DFT results

Q: What does r2SCAN give for WC-type NbN (at 7.5 GPa)?
A: The change in volume is -2.152 %.

Task: estimate the r2SCAN result for Mo$_2$Cr$_3$Fe (R-3m) (at 12 GPa).
Answer: change in volume -3.850 %

Task: estimate the r2SCAN result for chalcopyrite CuGaSe$_2$ (at 0.5 GPa).
Answer: change in volume -0.686 %

Task: estimate the r2SCAN result for ordered GaP$_{0.8}$Sb$_{0.2}$ (R3m) (at 3 GPa).
Answer: change in volume -3.505 %

Q: What does r2SCAN give for BaNi$_2$P$_2$ (I4/mmm) (at 4.5 GPa)?
A: The change in volume is -4.845 %.

Q: What does rVV10 give for 1T-NbSe$_2$ (at 4 GPa)?
A: The change in volume is -7.195 %.

Q: What does r2SCAN give for GaBAs$_2$ (P-4m2) (at 9 GPa)?
A: The change in volume is -7.467 %.

Q: What does HSE06+D3 give for Cu$_2$SnBr$_6$ (R-3) (at 2 GPa)?
A: The change in volume is -11.00 %.

Q: What does r2SCAN give for Co$_5$Pd (P-3m1) (at 15 GPa)?
A: The change in volume is -6.074 %.

Q: What does r2SCAN give for La$_3$Te$_2$S (P-3m1) (at 4 GPa)?
A: The change in volume is -5.351 %.

Q: What does r2SCAN give for MgZr2Rh (P4mm) (at 1.5 GPa)?
A: The change in volume is -1.518 %.

Q: What does HSE06 give for CaIn$_2$SnO$_6$ (R3) (at 3 GPa)?
A: The change in volume is -1.820 %.

Q: What does r2SCAN give for ordered Ba$_{0.5}$Ca$_{0.5}$AgTeF (P4mm) (at 2 GPa)?
A: The change in volume is -3.564 %.

Task: estimate the r2SCAN result for Au$_2$AgZn (P4/mmm) (at 4 GPa).
Answer: change in volume -2.825 %

Q: What does r²SCAN+D3(BJ) give for ZrSn$_2$S$_4$Se$_2$ (P3m1) (at 2 GPa)?
A: The change in volume is -5.468 %.

Q: What does HSE06 give for InGa$_2$Al$_3$Sb$_6$ (P3m1) (at 2 GPa)?
A: The change in volume is -3.436 %.

Task: estimate the r²SCAN+D3(BJ) result for C$_6$N$_6$O$_3$ (P6$_3$/m) (at 1 GPa).
Answer: change in volume -6.379 %

Q: What does r2SCAN give for MgGeN$_2$ (I-42d) (at 6 GPa)?
A: The change in volume is -3.356 %.

Q: What does r2SCAN give for ordered Ba$_{0.5}$Sr$_{0.5}$Te (P4/mmm) (at 2 GPa)?
A: The change in volume is -5.307 %.

Q: What does HSE06 give for Ga$_4$AlBN$_6$ (R3) (at 4 GPa)?
A: The change in volume is -1.741 %.

Task: estimate the r2SCAN result for Al$_3$PSb$_2$ (I-4m2) (at 1.5 GPa).
Answer: change in volume -2.184 %

Q: What does r²SCAN+D3(BJ) give for ordered In$_{0.375}$Ga$_{0.625}$Se$_{0.625}$S$_{0.375}$ (P3m1) (at 2 GPa)?
A: The change in volume is -5.575 %.

Q: What does r2SCAN give for Bi$_2$WO$_6$ (Aea2) (at 4 GPa)?
A: The change in volume is -4.788 %.

Q: What does r2SCAN give for Zr$_6$WPt (I4/mmm) (at 1.5 GPa)?
A: The change in volume is -1.254 %.

Q: What does r2SCAN give for 6H-ZnS (at 4.5 GPa)?
A: The change in volume is -4.995 %.

Q: What does rev-vdW-DF2 give for Te$_2$As$_2$S (R-3m) (at 4 GPa)?
A: The change in volume is -7.748 %.

Task: estimate the r2SCAN result for ordered LaRuGe$_{0.5}$Si$_{0.5}$ (P4mm) (at 4 GPa).
Answer: change in volume -4.945 %

Task: estimate the r²SCAN+rVV10 result for PbO (Pnma) (at 1 GPa).
Answer: change in volume -3.370 %

Task: estimate the r²SCAN+rVV10 result for WTe3Se8 (R-3m) (at 2 GPa).
Answer: change in volume -5.632 %

Task: estimate the r²SCAN+D3(BJ) result for ZrTe$_2$ (R-3m) (at 3 GPa).
Answer: change in volume -8.670 %

Q: What does r2SCAN give for ordered Ga$_{0.5}$Al$_{2.5}$N$_2$P (P3m1) (at 1.5 GPa)?
A: The change in volume is -1.006 %.

Task: estimate the r2SCAN result for CdPdAu$_6$ (I4/mmm) (at 6 GPa).
Answer: change in volume -3.602 %